Formula	Space group	Method	Remark	ZrIBr2–ZrClBr2 mixing energy (Cmcm endmembers as reference) [meV atom⁻¹]
Zr2IClBr4	Amm2, #38	vdW-DF2	doubtful: the cells may differ in a second way, such as a distortion that only some of them made, so their differences needn't come from the stated change	2.317